Sn4GeSbI (I-4m2, no. 119) was studied in r²SCANh, where its formation energy equals -0.02 eV per atom.
Within HSE06, Ba2ZnSe3 (Pnma, no. 62) is found to have a calculated band gap of 2.61 eV.
Hf4C3F2 (P-3m1, no. 164) was studied in r2SCAN, where its volume equals 13.3 Å³ per atom.
Within r2SCAN, Mg3V2O8 (R-3m, no. 166) is found to have a bulk modulus of 126 GPa.
Within G₀W₀@r²SCAN, Ca5(BO3)3F (Cm, no. 8) is found to have a calculated least direct gap by G0W0 with spin-orbit coupling of 7.32 eV and a calculated excess of the least direct gap over the band gap by G0W0 with spin-orbit coupling of 0.00 eV.
HfTi3NbN5 (R3m, no. 160) was studied in r2SCAN, where its net magnetic moment equals 0.00 μB per atom.
LuYB2O6 (C2/m, no. 12) was studied in r²SCAN0, where its calculated least direct gap equals 8.34 eV, its density equals 6.01 g/cm³ and its energy above competing phases equals 2 meV/atom.
Ruddlesden-Popper SrLa2Al2O7 (temperature: 300) was studied in r2SCAN, where its lattice thermal conductivity along c at 300 K by the Boltzmann equation in r2SCAN equals 6.72 W/(m K).